Within PBEsol + Boltzmann transport with a constant mean free path, cubic Li3Pd [Fm-3m] (r2SCAN structure) (remark: the same calculation in r2SCAN missed its lab check) is found to have an ordinary weak-field Hall coefficient at 295 K (negative if electron-like) of 2.63 ×10⁻¹⁰ m³/C.
CaGaN [P4/nmm] (r2SCAN structure) was studied in PBEsol + Boltzmann transport with a constant relaxation time (remark: the same calculation in r2SCAN missed its lab check on Hall coefficients for a constant mean free path; so anisotropic that a polycrystal's value can lie far from the mean), where its ordinary weak-field Hall coefficient at 295 K (negative if electron-like) (field along a) equals -10.3 ×10⁻¹⁰ m³/C, its ordinary weak-field Hall coefficient at 295 K (negative if electron-like) (field along c) equals -0.437 ×10⁻¹⁰ m³/C and its ordinary weak-field Hall coefficient at 295 K (negative if electron-like) (averaged over directions) equals -7.04 ×10⁻¹⁰ m³/C.
Within HSE06 + Boltzmann transport with a constant mean free path, orthorhombic ZrNbP [Pnma] (r2SCAN structure, axes b < a < c) (remark: the same calculation in r2SCAN missed its lab check) is found to have an ordinary weak-field Hall coefficient at 295 K (negative if electron-like) (field along a) of -4.51 ×10⁻¹⁰ m³/C, an ordinary weak-field Hall coefficient at 295 K (negative if electron-like) (field along b) of -1.17 ×10⁻¹⁰ m³/C, an ordinary weak-field Hall coefficient at 295 K (negative if electron-like) (field along c) of -5.62 ×10⁻¹⁰ m³/C and an ordinary weak-field Hall coefficient at 295 K (negative if electron-like) (averaged over directions) of -3.77 ×10⁻¹⁰ m³/C.
Within LAK + Boltzmann transport with a constant mean free path, MgCu2-type ScNi2 (r2SCAN structure) (remark: the same calculation in r2SCAN missed its lab check) is found to have an ordinary weak-field Hall coefficient at 295 K (negative if electron-like) of 0.824 ×10⁻¹⁰ m³/C.
Within r²SCAN + SOC + Boltzmann transport with a constant relaxation time, orthorhombic CaNiIn4 [Cmcm] (r2SCAN structure, axes a < c < b) (remark: the same calculation in r2SCAN missed its lab check on Hall coefficients for a constant mean free path) is found to have an ordinary weak-field Hall coefficient at 295 K (negative if electron-like) (field along a) of 0.059 ×10⁻¹⁰ m³/C, an ordinary weak-field Hall coefficient at 295 K (negative if electron-like) (field along b) of 0.797 ×10⁻¹⁰ m³/C, an ordinary weak-field Hall coefficient at 295 K (negative if electron-like) (field along c) of 2.49 ×10⁻¹⁰ m³/C and an ordinary weak-field Hall coefficient at 295 K (negative if electron-like) (averaged over directions) of 1.11 ×10⁻¹⁰ m³/C.
Within r²SCAN + Boltzmann transport with a constant relaxation time, orthorhombic AuGa [Pnma] (r2SCAN structure, axes b < a < c) (remark: this method missed its lab check on Hall coefficients for a constant mean free path; so anisotropic that a polycrystal's value can lie far from the mean) is found to have an ordinary weak-field Hall coefficient at 295 K (negative if electron-like) (field along a) of 0.287 ×10⁻¹⁰ m³/C, an ordinary weak-field Hall coefficient at 295 K (negative if electron-like) (field along b) of -0.879 ×10⁻¹⁰ m³/C, an ordinary weak-field Hall coefficient at 295 K (negative if electron-like) (field along c) of -0.263 ×10⁻¹⁰ m³/C and an ordinary weak-field Hall coefficient at 295 K (negative if electron-like) (averaged over directions) of -0.285 ×10⁻¹⁰ m³/C.
Within PBEsol + Boltzmann transport with a constant mean free path, hexagonal Ir6Sn5B2 [P-62m] (r2SCAN structure) (remark: the same calculation in r2SCAN missed its lab check) is found to have an ordinary weak-field Hall coefficient at 295 K (negative if electron-like) (field along a) of 1.57 ×10⁻¹⁰ m³/C, an ordinary weak-field Hall coefficient at 295 K (negative if electron-like) (field along c) of 0.150 ×10⁻¹⁰ m³/C and an ordinary weak-field Hall coefficient at 295 K (negative if electron-like) (averaged over directions) of 1.10 ×10⁻¹⁰ m³/C.
ThMn12-type TiBe12 (r2SCAN structure) was studied in PBEsol + Boltzmann transport with a constant mean free path (remark: the same calculation in r2SCAN missed its lab check; so anisotropic that a polycrystal's value can lie far from the mean), where its ordinary weak-field Hall coefficient at 295 K (negative if electron-like) (field along a) equals 1.23 ×10⁻¹⁰ m³/C, its ordinary weak-field Hall coefficient at 295 K (negative if electron-like) (field along c) equals 6.08 ×10⁻¹⁰ m³/C and its ordinary weak-field Hall coefficient at 295 K (negative if electron-like) (averaged over directions) equals 2.85 ×10⁻¹⁰ m³/C.
Within PBEsol + Boltzmann transport with a constant relaxation time, rocksalt SnP [Fm-3m] (r2SCAN structure) (remark: the same calculation in r2SCAN missed its lab check on Hall coefficients for a constant mean free path) is found to have an ordinary weak-field Hall coefficient at 295 K (negative if electron-like) of -1.82 ×10⁻¹⁰ m³/C.
tetragonal Mg2Ir5GaB2 [P4/mbm] (r2SCAN structure) was studied in r²SCAN + SOC + Boltzmann transport with a constant mean free path (remark: the same calculation in r2SCAN missed its lab check), where its ordinary weak-field Hall coefficient at 295 K (negative if electron-like) (field along a) equals 2.10 ×10⁻¹⁰ m³/C, its ordinary weak-field Hall coefficient at 295 K (negative if electron-like) (field along c) equals 4.76 ×10⁻¹⁰ m³/C and its ordinary weak-field Hall coefficient at 295 K (negative if electron-like) (averaged over directions) equals 2.98 ×10⁻¹⁰ m³/C.
Within r²SCAN + SOC + Boltzmann transport with a constant mean free path, tetragonal LaNi2B2C [I4/mmm] (r2SCAN structure) (remark: the same calculation in r2SCAN missed its lab check; a component's sign depends on the scattering that is assumed) is found to have an ordinary weak-field Hall coefficient at 295 K (negative if electron-like) (field along a) of -1.20 ×10⁻¹⁰ m³/C, an ordinary weak-field Hall coefficient at 295 K (negative if electron-like) (field along c) of 0.070 ×10⁻¹⁰ m³/C and an ordinary weak-field Hall coefficient at 295 K (negative if electron-like) (averaged over directions) of -0.774 ×10⁻¹⁰ m³/C.
Within PBEsol + Boltzmann transport with a constant mean free path, CsCu4Se3 [P4/mmm] (r2SCAN structure) (remark: the same calculation in r2SCAN missed its lab check; so anisotropic that a polycrystal's value can lie far from the mean) is found to have an ordinary weak-field Hall coefficient at 295 K (negative if electron-like) (field along a) of 13.7 ×10⁻¹⁰ m³/C, an ordinary weak-field Hall coefficient at 295 K (negative if electron-like) (field along c) of 8.12 ×10⁻¹⁰ m³/C and an ordinary weak-field Hall coefficient at 295 K (negative if electron-like) (averaged over directions) of 11.8 ×10⁻¹⁰ m³/C.
Within LAK + Boltzmann transport with a constant mean free path, tetragonal KCu2Se2 [I4/mmm] (r2SCAN structure) (remark: the same calculation in r2SCAN missed its lab check; so anisotropic that a polycrystal's value can lie far from the mean) is found to have an ordinary weak-field Hall coefficient at 295 K (negative if electron-like) (field along a) of 5.52 ×10⁻¹⁰ m³/C, an ordinary weak-field Hall coefficient at 295 K (negative if electron-like) (field along c) of 2.98 ×10⁻¹⁰ m³/C and an ordinary weak-field Hall coefficient at 295 K (negative if electron-like) (averaged over directions) of 4.67 ×10⁻¹⁰ m³/C.
PdPb2 [I4/mcm] (r2SCAN structure) was studied in r²SCAN + Boltzmann transport with a constant mean free path (remark: this method missed its lab check; a component's sign depends on the scattering that is assumed; the bands' parts of the mean Hall coefficient nearly cancel, so unequal scattering could change even its sign), where its ordinary weak-field Hall coefficient at 295 K (negative if electron-like) (field along a) equals -0.864 ×10⁻¹⁰ m³/C, its ordinary weak-field Hall coefficient at 295 K (negative if electron-like) (field along c) equals -2.40 ×10⁻¹⁰ m³/C and its ordinary weak-field Hall coefficient at 295 K (negative if electron-like) (averaged over directions) equals -1.38 ×10⁻¹⁰ m³/C.
rocksalt YSe (r2SCAN structure) was studied in LAK + Boltzmann transport with a constant mean free path (remark: the same calculation in r2SCAN missed its lab check; the lattice has imaginary phonons at 295 K in one or more functionals), where its ordinary weak-field Hall coefficient at 295 K (negative if electron-like) equals -2.39 ×10⁻¹⁰ m³/C.
Within LAK + Boltzmann transport with a constant mean free path, Sc2AlSi2 [P4/mbm] (r2SCAN structure) (remark: the same calculation in r2SCAN missed its lab check) is found to have an ordinary weak-field Hall coefficient at 295 K (negative if electron-like) (field along a) of 3.30 ×10⁻¹⁰ m³/C, an ordinary weak-field Hall coefficient at 295 K (negative if electron-like) (field along c) of -6.90 ×10⁻¹⁰ m³/C and an ordinary weak-field Hall coefficient at 295 K (negative if electron-like) (averaged over directions) of -0.100 ×10⁻¹⁰ m³/C.
orthorhombic CoB [Pnma] (r2SCAN structure, axes b < c < a) was studied in LAK + Boltzmann transport with a constant mean free path (remark: the same calculation in r2SCAN missed its lab check; it has a gap, or nearly one, in some functional, so may be no metal), where its ordinary weak-field Hall coefficient at 295 K (negative if electron-like) (field along a) equals -15.2 ×10⁻¹⁰ m³/C, its ordinary weak-field Hall coefficient at 295 K (negative if electron-like) (field along b) equals -19.1 ×10⁻¹⁰ m³/C, its ordinary weak-field Hall coefficient at 295 K (negative if electron-like) (field along c) equals 33.3 ×10⁻¹⁰ m³/C and its ordinary weak-field Hall coefficient at 295 K (negative if electron-like) (averaged over directions) equals -0.339 ×10⁻¹⁰ m³/C.
Within r²SCAN + SOC + Boltzmann transport with a constant relaxation time, orthorhombic LaRe2Si2 [Imma] (r2SCAN structure, axes a < b < c) (remark: the same calculation in r2SCAN missed its lab check on Hall coefficients for a constant mean free path; a component's sign depends on the scattering that is assumed; so anisotropic that a polycrystal's value can lie far from the mean) is found to have an ordinary weak-field Hall coefficient at 295 K (negative if electron-like) (field along a) of 0.729 ×10⁻¹⁰ m³/C, an ordinary weak-field Hall coefficient at 295 K (negative if electron-like) (field along b) of -1.95 ×10⁻¹⁰ m³/C, an ordinary weak-field Hall coefficient at 295 K (negative if electron-like) (field along c) of 2.21 ×10⁻¹⁰ m³/C and an ordinary weak-field Hall coefficient at 295 K (negative if electron-like) (averaged over directions) of 0.329 ×10⁻¹⁰ m³/C.
Within PBEsol + Boltzmann transport with a constant mean free path, tetragonal Zr4NiP [P4/mcc] (r2SCAN structure) (remark: the same calculation in r2SCAN missed its lab check) is found to have an ordinary weak-field Hall coefficient at 295 K (negative if electron-like) (field along a) of 4.54 ×10⁻¹⁰ m³/C, an ordinary weak-field Hall coefficient at 295 K (negative if electron-like) (field along c) of -3.05 ×10⁻¹⁰ m³/C and an ordinary weak-field Hall coefficient at 295 K (negative if electron-like) (averaged over directions) of 2.01 ×10⁻¹⁰ m³/C.
Within PBEsol + Boltzmann transport with a constant relaxation time, Li2AuBi [F-43m] (r2SCAN structure) (remark: the same calculation in r2SCAN missed its lab check on Hall coefficients for a constant mean free path; the lattice has imaginary phonons at 295 K in one or more functionals) is found to have an ordinary weak-field Hall coefficient at 295 K (negative if electron-like) of -4.56 ×10⁻¹⁰ m³/C.
cubic MgIn3 [Pm-3m] was studied in PBEsol + Boltzmann transport with electron-phonon scattering (remark: the same calculation in r2SCAN missed its lab check on Hall coefficients for a constant mean free path; may not be converged; the functionals disagree on the Hall coefficient's sign), where its ordinary weak-field Hall coefficient at 295 K (negative if electron-like) equals 0.041 ×10⁻¹⁰ m³/C.
orthorhombic ScOs3B4 [Cmcm] (r2SCAN structure, axes a < c < b) was studied in r²SCAN + Boltzmann transport with a constant mean free path (remark: this method missed its lab check; the mean Hall coefficient's sign depends on the scattering that is assumed; so anisotropic that a polycrystal's value can lie far from the mean), where its ordinary weak-field Hall coefficient at 295 K (negative if electron-like) (field along a) equals 11.2 ×10⁻¹⁰ m³/C, its ordinary weak-field Hall coefficient at 295 K (negative if electron-like) (field along b) equals 0.112 ×10⁻¹⁰ m³/C, its ordinary weak-field Hall coefficient at 295 K (negative if electron-like) (field along c) equals 0.900 ×10⁻¹⁰ m³/C and its ordinary weak-field Hall coefficient at 295 K (negative if electron-like) (averaged over directions) equals 4.06 ×10⁻¹⁰ m³/C.
tetragonal YCo2B2 [I4/mmm] (r2SCAN structure) was studied in r²SCAN + Boltzmann transport with a constant mean free path (remark: this method missed its lab check), where its ordinary weak-field Hall coefficient at 295 K (negative if electron-like) (field along a) equals 1.88 ×10⁻¹⁰ m³/C, its ordinary weak-field Hall coefficient at 295 K (negative if electron-like) (field along c) equals 2.89 ×10⁻¹⁰ m³/C and its ordinary weak-field Hall coefficient at 295 K (negative if electron-like) (averaged over directions) equals 2.21 ×10⁻¹⁰ m³/C.
WNi4 [I4/m] (r2SCAN structure) was studied in r²SCAN + Boltzmann transport with a constant relaxation time (remark: this method missed its lab check on Hall coefficients for a constant mean free path), where its ordinary weak-field Hall coefficient at 295 K (negative if electron-like) (field along a) equals 3.59 ×10⁻¹⁰ m³/C, its ordinary weak-field Hall coefficient at 295 K (negative if electron-like) (field along c) equals 1.21 ×10⁻¹⁰ m³/C and its ordinary weak-field Hall coefficient at 295 K (negative if electron-like) (averaged over directions) equals 2.80 ×10⁻¹⁰ m³/C.